Calculated properties

1. intermediate in the aqueous oxidation of the Si-Si bond of SiF-Si under the dimer of a nine-atom cage cut from Si(100) and capped with H (a cluster model of silicon) by peracetic acid, 3 further explicit waters, etchant at 1 mol/L, multistep oxidation; at this point: adduct: B3LYP-D4/C-PCM Si-Si bond distance (bond to the leaving group) 2.368 angstrom, new Si–O bond length 1.998 angstrom, entering group–reaction centre–leaving group bond angle 91 degrees
2. trimethylsilylated α-cristobalite SiO$_{2}$(101) (2.4 OSiMe3/nm², 2.4 OH/nm²), C atom (in a molecule with no bond to the surface; bonded to 3 H and C; 1.4 Å below the adsorbate-free surface's top heavy atom) of intact adsorbed acetylacetone (enol), coverage 0.61 per nm²: r2SCAN ΔSCF on r2SCAN+rVV10 geometries (remark: its lab check passed, but had no case like this; one of several forms of this termination; at best metastable, as a reacted form is lower) BE(C 1s) relative to E$_{vac}$ of the surface prior to adsorption (single-line experimental calibration) 289.72 eV
3. a-TiO$_{2}$ slab with 4.1 surface OH per nm², reaction [C4H10O3P]* + Ru(tmm)(CO)3 → [C4H10O3P]Ru(tmm)(CO)2* + CO (Ru(tmm)(CO)3 = tricarbonyl(trimethylenemethane)ruthenium) at a full inhibitor layer of butylphosphonic acid (bound by BuPO3H2 + OH* → PC4H10O3* + H2O; 3.4 per nm²), less one molecule per cell,, 1.46 nm² cell, gas at 10 Pa: transition-state theory on r2SCAN+rVV10 (remark: not checked against measurements; a lower path may exist; a spectator ligand has slipped on or left its metal; from a constrained structure, not a true saddle; one patch of a glass that a learned potential made; the constraint may raise the top; the reference layer relaxed to a lower form; the true top may be higher; with estimated vibrations) Arrhenius activation energy for reaction from the adsorbed state (250 °C) 1.92 eV, log10 of the attempt frequency for reaction from the adsorbed state in s⁻¹ at 250 °C 12.7, log10[k(250 °C)/s⁻¹] for the adsorbed precursor state reacting -5.7, log10 of the reactive uptake coefficient at 250 °C -19.2
4. gas-phase reaction Al(Me-amd)Cl2 → AlCl2 + Me-amd, Me-amd: N,N'-dimethylacetamidinate: a collision-limit estimate on ωB97M(2)//PBE0-D3(BJ) with Lindemann falloff (remark: not checked against measurements) log10 of an upper bound on the rate constant in s⁻¹ at 300 °C, in 100 Pa of N$_{2}$ -27.6